crystal	symmetry	method	result
Ti2Sn	Pnma	r²SCAN	PDOS(EF) of titanium 3d orbitals per eV per atom of Ti 0.72; PDOS(EF) of tin 5s orbitals per eV per atom of Sn 0.007; PDOS(EF) of tin 5p orbitals per eV per atom of Sn 0.097
Al1 Cl6 Ir1	No. 5	r2SCAN+rVV10	⟨V_Bader⟩(Al) 4.2 Å^3; ⟨V_Bader⟩(Ir) 14.7 Å^3; ⟨V_Bader⟩(Cl) 26.2 Å^3